With PET-MAD, on structures that it relaxed and DFT didn't, we obtain for the (0001) Dy3Co11B4 surface (No. 191) (remark: on the Co side of (0001), with the saddle 0.63 eV below the gas) a dissociative adsorption barrier of gas-phase NH3 (MLIP, on MLIP-relaxed structures) of 0.00 eV. Calculations on the (001) surface of Zn13CrO14 (P1) with PET-MAD, on structures that it relaxed and DFT didn't (remark: on the second side of (001), next to Cr) yield a dissociative adsorption barrier of gas-phase NH3 (MLIP, on MLIP-relaxed structures) of 0.28 eV, a MLIP activation barrier E_a for dissociation of adsorbed NH3 at MLIP-optimized geometries of 1.23 eV, an energy of the NH3 dissociation transition state, optimised and evaluated with a machine-learned interatomic potential of 0.28 eV and a dissociative adsorption energy of NH3 with fragments on neighboring sites, relaxed and evaluated with a machine-learned potential of -0.23 eV. With PET-MAD, on structures that it relaxed and DFT didn't, we obtain for the (110) surface of Ba4ZnO (P4/nmm) (remark: on (110), with the saddle 0.04 eV below the gas) a dissociative adsorption barrier of gas-phase NH3 (MLIP, on MLIP-relaxed structures) of 0.00 eV. With PET-MAD, on structures that it relaxed and DFT didn't, we obtain for the (10-10) surface of ScS (P63/mmc) (remark: on (10−10), with the saddle 0.34 eV below the gas) a dissociative adsorption barrier of gas-phase NH3 (MLIP, on MLIP-relaxed structures) of 0.00 eV. Calculations on the (112) LaCo2AsN surface (No. 63) with PET-MAD, on structures that it relaxed and DFT didn't (remark: on (112), nearest to Co and La) yield a dissociative adsorption barrier of gas-phase NH3 (MLIP, on MLIP-relaxed structures) of 0.18 eV, a MLIP activation barrier E_a for dissociation of adsorbed NH3 at MLIP-optimized geometries of 1.13 eV and an energy of the NH3 dissociation transition state, optimised and evaluated with a machine-learned interatomic potential of 0.18 eV.